Calculations on Y2ScInN4 [R3m] with PET-OMAD-S (machine-learned potential) yield a formation energy from the elements of -1.4 eV/atom.

Calculations on Pb2HgZnS4 [Cm] with PBEsol yield a formation energy from the elements of -0.4 eV/atom.

With PBEsol, we obtain for InGaP2 [P3m1] a formation energy from the elements of -0.3 eV/atom.

Calculations on Ba2SnTiSe6 [Pmm2] with PET-MAD-S 1.6 (machine-learned potential) yield a formation energy from the elements of -1.4 eV/atom.

Calculations on wurtzite-derived beta-CuGaO2 with MACE-MPA-0 (machine-learned potential) yield a formation energy from the elements of -1.3 eV/atom.

Calculations on MoAs2 [Pa-3] with PET-OMat-S (machine-learned potential) yield a formation energy from the elements of 0.4 eV/atom.

Calculations on SiWO5 [Pm] with PBE yield a formation energy from the elements of -2.2 eV/atom.

With PBE, we obtain for ZrSi5N8 [I-4] (remark: doubtful: it includes the strain energy of another functional's geometry) a formation energy from the elements of -0.9 eV/atom.

Calculations on In2GaAlS6 [R3] with PBEsol+D3(BJ) (remark: doubtful: it includes the strain energy of another functional's geometry) yield a formation energy from the elements of -0.8 eV/atom.

Calculations on ZnBi2PbO6 [R3] with MACE-MPA-0 (machine-learned potential) yield a formation energy from the elements of -1.3 eV/atom.

Calculations on Mn3Fe3Ga2C2 [P-4m2] with RPBE (remark: doubtful: it includes the strain energy of another functional's geometry) yield a formation energy from the elements of -0.1 eV/atom.

Calculations on WMoO6 [Pmm2] with PBEsol yield a formation energy from the elements of -2.1 eV/atom.

With PBE, we obtain for CuAu-I-type PtMn (remark: doubtful: it includes the strain energy of another functional's geometry) a formation energy from the elements of -0.5 eV/atom.

With PBE, we obtain for SnGe2SiO8 [Immm] a formation energy from the elements of -1.8 eV/atom.

Calculations on AgIn [P4/mmm] (P4/mmm before relaxation) with optB88-vdW yield a formation energy from the elements of 0.0 eV/atom.

Calculations on SnPtS4 [P-3m1] with r²SCAN+rVV10 yield a formation energy from the elements of -0.5 eV/atom.

Calculations on In2SeS [P-6m2] (P-6m2 ordered phase, 0% dissimilar pairs) with LDA (remark: doubtful: it includes the strain energy of another functional's geometry) yield a formation energy from the elements of -0.5 eV/atom.

Calculations on TaCo2 [Fd-3m] with PET-OMat-S (machine-learned potential) yield a formation energy from the elements of -0.2 eV/atom.

Calculations on monoclinic ZrO2 [P21/c] with r²SCAN+rVV10 (remark: doubtful: it includes the strain energy of another functional's geometry) yield a formation energy from the elements of -3.9 eV/atom. Measurements on it find a formation enthalpy of -1101 kJ/mol, or -3.804 eV/atom (monoclinic).

With PET-OMAD-S (machine-learned potential), we obtain for KSrI3 [P4/mbm] a formation energy from the elements of -1.7 eV/atom.

Calculations on Ag2CuSn [Pmm2] with PBEsol (remark: doubtful: it includes the strain energy of another functional's geometry) yield a formation energy from the elements of 0.0 eV/atom.

Calculations on AgCu7O4 [R-3m] with PBEsol (remark: doubtful) yield a formation energy from the elements of -0.4 eV/atom.

Calculations on SnSi5Ge6 [P3m1] with PBEsol yield a formation energy from the elements of 0.1 eV/atom.

Calculations on MgGeO3 [R3m] with rev-vdW-DF2 yield a formation energy from the elements of -1.8 eV/atom. When MgGeO3 (phase not stated) is measured, the formation enthalpy is -1208.3 kJ/mol, or -2.5046 eV/atom (298 K).